[SCAN+rVV10] Ti₂PdNi₃Al₂ (P4̄m2, no. 115), applied [001]–[100] shear of +4.5%: electronic DOS in a window of about ±0.2 eV centered on the Fermi energy = 0.690 states/eV per atom, energy relative to the unstrained structure = 4.626 meV per atom, shearing stress = 3.268 GPa
[mTASK] CaPtN (P42/mmc), +4.5% biaxial strain in the (110) plane: electronic DOS in a window of about ±0.2 eV centered on the Fermi energy = 0.255 states/eV per atom
[GGA-PBEsol] Sc₂RuNi (P4/mmm, no. 123), at 5 GPa: electronic DOS in a window of about ±0.2 eV centered on the Fermi energy = 0.406 states/eV per atom
[mBEEF] Si3CSn2 (Imm2), +0.75% biaxial strain in the (100) plane: electronic DOS in a window of about ±0.2 eV centered on the Fermi energy = 0.116 states/eV per atom
[TM] SrInN (P4/nmm, no. 129): electronic DOS in a window of about ±0.2 eV centered on the Fermi energy = 0.176 states/eV per atom
[HSE] MgCrCl6 (R-3) (remark: doubtful: the run may have ended in a false, metastable or unconverged electronic or spin state): electronic DOS in a window of about ±0.2 eV centered on the Fermi energy = 0.392 states/eV per atom, maximum local spin moment = 2.755 Bohr magnetons
[GGA-PBEsol] ZrHfSn (P4/nmm, no. 129): electronic DOS in a window of about ±0.2 eV centered on the Fermi energy = 0.705 states/eV per atom, Drude ħω_p (rms average over x, y and z) = 3.693 eV, free-carrier plasma energy in the ab plane = 4.259 eV, intraband plasma energy for polarisation parallel to the c axis = 2.153 eV, mean ρ0 × λ over crystal directions = 15.84 10⁻¹⁶ Ω m², ρλ perpendicular to the c-axis = 12.23 10⁻¹⁶ Ω m²
[r²SCAN] Pt₂Cu₂AsPS₄ (Cm, no. 8): electronic DOS in a window of about ±0.2 eV centered on the Fermi energy = 0.056 states/eV per atom
[r2SCAN+SOC] AuZn₂Ga (R3m, no. 160): electronic DOS in a window of about ±0.2 eV centered on the Fermi energy = 0.282 states/eV per atom
[WC] ordered Ba₀.₅Ca₀.₅ (P6₃/mmc, no. 194), constrained to the BaSr lattice: electronic DOS in a window of about ±0.2 eV centered on the Fermi energy = 1.394 states/eV per atom, Fermi-surface average of vF = 2.303 10⁵ m/s
[rVV10] MnSeF (P3m1, no. 156), applied [112̄0]–[11̄00] shear of +2.25%: electronic DOS in a window of about ±0.2 eV centered on the Fermi energy = 0.378 states/eV per atom, Fermi-surface average of vF = 2.810 10⁵ m/s, DOS spin polarization near EF = 99.70 %, maximum local spin moment = 3.763 Bohr magnetons, energy relative to the unstrained structure = 0.347 meV per atom, shearing stress = 0.297 GPa
[GGA-PBEsol] BiTiO₃ (R3̄c, no. 167): electronic DOS in a window of about ±0.2 eV centered on the Fermi energy = 0.431 states/eV per atom